DFT results

| formula | case | functional | remark | reaction energy from the separated reactants to the adsorbed products [eV] |
|---|---|---|---|---|
| Mo (110), bare | reaction Mo(CO)6 → Mo(CO)6* (between the inhibitors) at a full inhibitor layer of pyridine (bound by pyridine → C5H4N* + ½ H2; 4.6 per nm²), less one molecule per cell,, 1.54 nm² of surface per supercell | optB88-vdW//r2SCAN+rVV10 | not checked against measurements; other bonds change too | -1.57 |